Simulation summary

r2SCAN with spin–orbit coupling run on Ba2GeTe2S2 in P21/m (remark: The undoped crystal's own electrons and holes change the coefficient by 10 μV/K or more up to 10¹⁸ per cm³ at 900 K, and the second set's often at heavier doping and lower temperature too. Those values hang on the gap, and on giving electrons and holes the same relaxation time. r2SCAN usually makes a gap too narrow. HSE06 gives these bands a gap of 1.49 eV) finished: thermoelectric power of the undoped crystal at 600 K with density-of-states scattering = -16 uV/K
HSE06 with spin–orbit coupling run on SrAgTeF in P4/nmm finished: thermoelectric power of the undoped crystal at 900 K with density-of-states scattering = -1038 uV/K
r2SCAN with spin–orbit coupling run on HgVO3 in P-1 finished: thermoelectric power of the undoped crystal at 900 K with density-of-states scattering = 802 uV/K
r2SCAN with spin–orbit coupling run on CaPtGe2 in Immm (remark: The undoped crystal's own electrons and holes change the coefficient by 10 μV/K or more up to 10²¹ per cm³ at 300 K, up to 10²¹ at 600 K and up to 10²¹ at 900 K, and the second set's often at heavier doping and lower temperature too. Those values, of which some even have their sign reversed, hang on the overlap, and on giving electrons and holes the same relaxation time. HSE06 gives these bands no gap) finished: thermoelectric power of the undoped crystal at 300 K with density-of-states scattering = -9 uV/K, thermoelectric power of the undoped crystal at 900 K with density-of-states scattering = -7 uV/K
r2SCAN with spin–orbit coupling run on In2Sn3S7 in P2_1/m (remark: The undoped crystal's own electrons and holes change the coefficient by 10 μV/K or more up to 10¹⁸ per cm³ at 600 K and up to 10¹⁹ at 900 K, and the second set's often at heavier doping and lower temperature too. Those values hang on the gap, and on giving electrons and holes the same relaxation time. r2SCAN usually makes a gap too narrow. HSE06 gives these bands a gap of 1.02 eV) finished: thermoelectric power of the undoped crystal at 300 K with density-of-states scattering = -155 uV/K
HSE06 with spin–orbit coupling run on half-Heusler TaCoSn finished: thermoelectric power of the undoped crystal at 900 K with density-of-states scattering = -702 uV/K
r2SCAN with spin–orbit coupling run on BaSrCu2S2F2 in P4mm finished: thermoelectric power of the undoped crystal at 900 K with density-of-states scattering = -1079 uV/K
r2SCAN with spin–orbit coupling run on ZnPt3O6 in Cmmm (remark: The undoped crystal's own electrons and holes change the coefficient by 10 μV/K or more up to 10¹⁹ per cm³ at 600 K and up to 10²⁰ at 900 K, and the second set's often at heavier doping and lower temperature too. Those values hang on the gap, and on giving electrons and holes the same relaxation time. r2SCAN usually makes a gap too narrow. HSE06 gives these bands a gap of 1.12 eV) finished: thermoelectric power of the undoped crystal at 300 K with density-of-states scattering = 152 uV/K
r2SCAN with spin–orbit coupling run on Mg2Al2Te2Se3 in P-3m1 finished: thermoelectric power of the undoped crystal at 900 K with density-of-states scattering = -961 uV/K
HSE06 with spin–orbit coupling run on ZrP2 in Pnma finished: thermoelectric power of the undoped crystal at 300 K with density-of-states scattering = 2 uV/K, thermoelectric power of the undoped crystal at 600 K with density-of-states scattering = 3 uV/K, thermoelectric power of the undoped crystal at 900 K with density-of-states scattering = 8 uV/K
r2SCAN with spin–orbit coupling run on Nb3TeCl7 in P-3m1 (remark: The undoped crystal's own electrons and holes change the coefficient by 10 μV/K or more up to 10¹⁸ per cm³ at 600 K and up to 10²⁰ at 900 K, and the second set's often at heavier doping and lower temperature too. Those values, of which some even have their sign reversed, hang on the gap, and on giving electrons and holes the same relaxation time. r2SCAN usually makes a gap too narrow. HSE06 gives these bands a gap of 1.57 eV; The holes are so heavy that they may hop rather than move in bands, which the calculation assumes) finished: thermoelectric power of the undoped crystal at 600 K with density-of-states scattering = -64 uV/K
HSE06 with spin–orbit coupling run on Tl6TeO12 in R-3 (remark: The holes are so heavy that they may hop rather than move in bands, which the calculation assumes) finished: thermoelectric power of the undoped crystal at 600 K with density-of-states scattering = -577 uV/K, thermoelectric power of the undoped crystal at 900 K with density-of-states scattering = -350 uV/K
HSE06 with spin–orbit coupling run on Ge2Sb2S5 in P-3m1 finished: thermoelectric power of the undoped crystal at 300 K with density-of-states scattering = 28 uV/K, thermoelectric power of the undoped crystal at 600 K with density-of-states scattering = 13 uV/K, thermoelectric power of the undoped crystal at 900 K with density-of-states scattering = 7 uV/K
r2SCAN with spin–orbit coupling run on Sr3P14 in P2_1/c finished: thermoelectric power of the undoped crystal at 900 K with density-of-states scattering = -800 uV/K
HSE06 with spin–orbit coupling run on Ca3Pb in Pm-3m finished: thermoelectric power of the undoped crystal at 300 K with density-of-states scattering = -50 uV/K, thermoelectric power of the undoped crystal at 600 K with density-of-states scattering = -81 uV/K, thermoelectric power of the undoped crystal at 900 K with density-of-states scattering = -86 uV/K
r2SCAN with spin–orbit coupling run on PbSn3Te4 in Pm-3m (remark: The undoped crystal's own electrons and holes change the coefficient by 10 μV/K or more up to 10¹⁹ per cm³ at 300 K, up to 10¹⁹ at 600 K and up to 10²⁰ at 900 K, and the second set's often at heavier doping and lower temperature too. Those values hang on the overlap, and on giving electrons and holes the same relaxation time. r2SCAN can close a real gap. HSE06 gives these bands no gap) finished: thermoelectric power of the undoped crystal at 300 K with density-of-states scattering = 44 uV/K